Simulation summary

| formula | case | functional | remark | result |
|---|---|---|---|---|
| SiCl2OH on (110)-oriented tetragonal MoSi2 with a mixed Mo/Si terminating layer | - | RPBE//rev-vdW-DF2 | the same calculation in rev-vdW-DF2 missed its lab check; some starts fell apart, so it may be short-lived | formation energy referenced to gas-phase H2O, SiH4, HCl and H2 -2.54 eV |
| cyclo[C(CHCH)CCHCHCHCH] adsorbed on Ru(10-15) | - | optB88-vdW//rev-vdW-DF2 | the same calculation in rev-vdW-DF2 missed its lab check | energy of formation from CH4(g) and H2(g) 6.33 eV |
| BCl2 on Mo(111) | - | r2SCAN+rVV10//rev-vdW-DF2 | the same calculation in rev-vdW-DF2 missed its lab check | E_f [HCl(g)/BH3(g)/H2(g) reference] -3.50 eV |
| O interstitial in amorphous In-Ga-O (In:Ga = 1:1) | at a site where it rests at charge 0 as a peroxide ion, with O bonded to Ga at 1.93 Å, Ga at 1.94 Å, and O bonded to Ga at 1.98 Å, In at 2.15 Å, Fermi level at the conduction band minimum, against ½O2 | HISS | a learned potential made the glass; not checked against measurements, and a related check on crystals missed; one site in one model | formation energy in charge state 0 1.21 eV |
| BC adsorbed on the Si-terminated TaSi2(10-12) surface | - | rev-vdW-DF2 | this method missed its lab check | E_f [BH3(g)/CH4(g)/H2(g) reference] 0.36 eV |
| interstitial N2 molecule in InGaZnO4 (amorphous, low density, 5.24 g/cm³) | site next to a void, relaxing at q = 0 to an N2 molecule with no N–metal bonds, Fermi level at the CBM, referenced to gas-phase N2 | HISS | a learned potential made the glass; not checked against measurements; without dispersion; one site in one model | formation energy in charge state 0 0.01 eV |
| ring-closed CH(SiCl)CHCHCHCH adsorbed on the silicon-terminated (10-12) face of NbSi2 | - | rev-vdW-DF2 | this method missed its lab check | formation energy referenced to gas-phase HCl, SiH4, CH4 and H2 3.70 eV |
| O-site Cl dopant in amorphous InGaZnO (In/Ga/Zn = 2/2/1) | site mean, E_F set to the CBM, μ values = ½E(Cl2) and ½E(O2) | HISS | a learned potential made the glass; not checked against measurements; some of its traps are shallow in r2SCAN, and may ionise in a larger cell | formation energy in charge state -1 3.05 eV |
| Al(C2H5)/CoAl(110) with mixed Al/Co termination | - | r2SCAN+rVV10//rev-vdW-DF2 | the same calculation in rev-vdW-DF2 missed its lab check; the slab's lower magnetic state isn't used | formation energy with Al(s), CH4(g) and H2(g) as reference states -0.17 eV |
| vacant O site in amorphous In–Ga–Zn oxide (In:Ga:Zn = 1:3:2) | site-averaged, Fermi level at the conduction band minimum (n-type limit), ½O2 reference | DD-PBE0 | a learned potential made the glass; not checked against measurements | formation energy in charge state +2 5.25 eV; formation energy in charge state 0 3.73 eV |
| CH3CH2CH2 on Rh(111) | - | optB88-vdW//rev-vdW-DF2 | the same calculation in rev-vdW-DF2 missed its lab check | energy of formation from CH4(g) and H2(g) 1.52 eV |
| vacant O site in amorphous In2O3 | mean over 14 sites with 4 In around the O site, Fermi level at the conduction band minimum, against ½O2 | DFT-HSE06 | a learned potential made the glass; not checked against measurements | formation energy in charge state +2 1.93 eV |
| CHC adsorbed on Si-terminated Mo3Si(110) | - | RPBE//rev-vdW-DF2 | the same calculation in rev-vdW-DF2 missed its lab check | energy of formation from CH4(g) and H2(g) 3.57 eV |
| Ru(CO)2 adsorbed on Al-terminated RuAl(100) | - | optB88-vdW//rev-vdW-DF2 | the same calculation in rev-vdW-DF2 missed its lab check | formation energy referenced to solid Ru and gas-phase CH4, H2O and H2 2.16 eV |
| near-interface V_O, a-Al2O3 on bixbyite In2O3(001) | 5.2 Å into the amorphous Al2O3 from interface 1, at a site bonded to 3 Al, Fermi level at the VBM of bixbyite In2O3, against O2 molecules | DFT-HSE06 | one site in one model; a nearby site is lower; a lower state of another sort isn't counted; not converged with the cell's size; a lower structure may be missing; not checked against measurements | defect formation energy in charge state +2 0.27 eV |
| V_O near the SiO2/4H-SiC(11-20) interface | 4.0 Å into the amorphous SiO2 from interface 2, at a site bonded to 2 Si, Fermi level at the VBM of 4H-SiC, against O2 molecules | DFT-HSE06 | one site in one model; not converged with the cell's size; not checked against measurements | defect formation energy in charge state +2 4.17 eV; defect formation energy in charge state +1 5.32 eV |
| SiH2CH3 adsorbed on Co/Si-terminated CoSi(100) | - | optB88-vdW//rev-vdW-DF2 | the same calculation in rev-vdW-DF2 missed its lab check | E_f [CH4(g)/SiH4(g)/H2(g) reference] -0.86 eV |
| CH2N adsorbed on Co(0001) | - | RPBE//rev-vdW-DF2 | the same calculation in rev-vdW-DF2 missed its lab check | E_f [CH4(g)/NH3(g)/H2(g) reference] 1.87 eV |
| one H substituting for O in amorphous In-Ga-Zn oxide (In:Ga:Zn = 2:1:3) | site mean, E_F set to the CBM, μ values = ½E(O2) and ½E(H2) | HISS | a learned potential made the glass; not checked against measurements | formation energy in charge state +1 3.46 eV |
| O-site N dopant in amorphous InGaZnO (In/Ga/Zn = 1/2/1) | for E_F at the conduction band minimum and ½N2 and ½O2 reservoirs, at the oxygen site formerly bound to gallium at 1.88, 1.93 and 1.98 Å | DD-PBE0 | a learned potential made the glass; not checked against measurements, and a related check on crystals missed; one site in one model; includes a lasting rearrangement of the glass | formation energy in charge state -1 3.03 eV |
| atomic H adsorbed on Al-terminated θ-CuAl2(001) precovered with 8.2 CH3 per nm² | surface cell area 1.46 nm² | rev-vdW-DF2 | this method missed its lab check on clean surfaces | formation energy relative to H2(g) -0.17 eV; E_ads − E_ads(clean surface), positive if weaker -0.08 eV |
| missing O atom near the interface of amorphous HfO2 with amorphous SiO2 | 5.5 Å into the a-HfO2 layer from interface 1, bonded to 3 Hf, E_F at E_V(a-HfO2), reference: O2 molecules | HISS | one site in one model; not checked against measurements | defect formation energy in charge state +1 1.78 eV; defect formation energy in charge state 0 6.75 eV |
| atomic hydrogen adsorbed on iridium (111) with CH2CHCH2 preadsorbed at 2.9 per nm² | surface cell area 1.03 nm² | RPBE//rev-vdW-DF2 | the same calculation in rev-vdW-DF2 missed its lab check on clean surfaces | formation energy relative to H2(g) -0.26 eV; E_ads − E_ads(clean surface), positive if weaker 0.11 eV |
| TiI2 adsorbed on the (131) surface of C54-phase TiSi2 with mixed Si/Ti termination (lattice parameters a < b < c) | - | r2SCAN+rVV10//rev-vdW-DF2 | the same calculation in rev-vdW-DF2 missed its lab check | formation energy with Ti(s), HI(g) and H2(g) as reference states -5.56 eV |
| AlH(CH3)2I adsorbed on Al-terminated Al3Ti(110) | - | r2SCAN+rVV10//rev-vdW-DF2 | the same calculation in rev-vdW-DF2 missed its lab check; a bond is so stretched that an adsorbate may be little more than its pieces; some starts fell apart, so it may be short-lived | formation energy referenced to solid Al and gas-phase CH4, HI and H2 -1.33 eV |
| CHNH adsorbed on Al/Ni-terminated NiAl(110) | - | optB88-vdW//rev-vdW-DF2 | the same calculation in rev-vdW-DF2 missed its lab check | E_f [CH4(g)/NH3(g)/H2(g) reference] 1.47 eV |
| cyclo[C(O)CCCHCHCHCHCH] adsorbed on Cu(111) | - | r2SCAN+rVV10//rev-vdW-DF2 | the same calculation in rev-vdW-DF2 missed its lab check | E_f [H2O(g)/CH4(g)/H2(g) reference] 12.46 eV |
| F-doped amorphous Ga-Zn-O (one F_O, Ga:Zn = 2:1) | site: O, original coordination: 2 Ga (1.81, 1.88 Å) + 1 Zn (1.99 Å), Fermi level: CBM, reference states: ½F2 and ½O2 | HISS | a learned potential made the glass; not checked against measurements; one site in one model | formation energy in charge state +1 0.52 eV; formation energy in charge state -1 -0.07 eV |
| ring-closed C(CCH2)CCHCHCH adsorbed on the silicon-terminated (111) face of NiSi2 | - | r2SCAN+rVV10//rev-vdW-DF2 | the same calculation in rev-vdW-DF2 missed its lab check | energy of formation from CH4(g) and H2(g) 9.44 eV |
| an interstitial N2 molecule in amorphous Ga-Zn oxide (Ga:Zn = 1:5) | at a site beside a void where it rests at charge 0 as an N2 molecule, with N bonded to no metal, and N bonded to no metal, Fermi level at the conduction band minimum, against N2 gas | DD-PBE0 | a learned potential made the glass; not checked against measurements; without dispersion; one site in one model | formation energy in charge state 0 0.82 eV |
| Cl-doped amorphous In-Zn-O (one Cl_O, In:Zn = 1:1) | O site with Zn–O = 1.97 Å and In–O = 2.17, 2.17, 2.22 Å before defect formation, E_F = E_CBM, chemical potentials from ½Cl2 and ½O2 | HISS | a learned potential made the glass; not checked against measurements; one site in one model | formation energy in charge state +1 1.66 eV |
| Ni(dmap) adsorbed on Ni/Si-terminated NiSi(111) | dmap: 1-dimethylamino-2-propoxide | rev-vdW-DF2 | this method missed its lab check | formation energy referenced to solid Ni and gas-phase CH4, H2O, NH3 and H2 1.55 eV |